DFT results

We ran r2SCAN on a neutral Ba vacancy (site 4 of 4) in Ba4Au3Al in Pmm2 (32-atom cell, from the pure elements) and found that its E_f is 1.7 eV. We ran r2SCAN on a neutral Al-on-Ti antisite in TiNbCo4Al2 in P-4m2 (32-atom cell, from the pure elements) and found that its E_f is -0.2 eV. We ran PBEsol on a neutral missing C atom (v_C) (site 2 of 5) in Ti3TaWC5 in R3m (40-atom supercell, referenced to the pure elements) and found that its E_f is 0.7 eV. We ran PBEsol on a neutral missing Se atom (v_Se) in a sheet of Sb2SSeTe (20-atom supercell, referenced to the pure elements) and found that its E_f is 1.5 eV. We ran r2SCAN on a neutral Pt antisite on the Pd site (Pt_Pd) in PtPdIn in C2/m (36-atom supercell, referenced to the pure elements) and found that its E_f is 0.2 eV. We ran r2SCAN+D4 on a neutral missing N atom (v_N) (site 1 of 3) in Ga2AlN3 in Cc (36-atom supercell, referenced to the pure elements) and found that its E_f is 5.5 eV. When a neutral missing N atom (v_N) (site 7 of 8) in ordered Sc0.5In0.125Ga0.375N in P3m1 (48-atom supercell, referenced to the pure elements) is calculated with PBEsol, the E_f is 3.1 eV. When a neutral missing B atom (v_B) (6-fold site) in IrB3 in P-6m2 (72-site supercell, μ_Ir at the Ir-rich limit) is calculated with HSE06 (remark: doubtful: it includes the strain energy of another functional's geometry), the E_f is 0.3 eV.